Task: estimate the r2SCAN result for YNi2Ge2 (I4/mmm).
Answer: Fermi-level density of states 0.61 per eV per atom

Q: What does r2SCAN+U give for Mn3O2(BO3) (P2/m)?
A: The conduction-band effective mass is 0.33 m₀.

Task: estimate the r2SCAN + spin-orbit coupling result for Fe2CoCuN (P4/mmm).
Answer: orbital magnetic moment of copper with spins along the a axis 0.005 Bohr magnetons and orbital magnetic moment of nitrogen with spins along the a axis 0.002 Bohr magnetons

Task: estimate the r2SCAN+rVV10 result for antifluorite K2ReBr6 (Fm-3m).
Answer: mean atoms-in-molecules (AIM) charge on K 0.88 e, mean atoms-in-molecules (AIM) charge on Re 1.48 e and mean atoms-in-molecules (AIM) charge on Br -0.54 e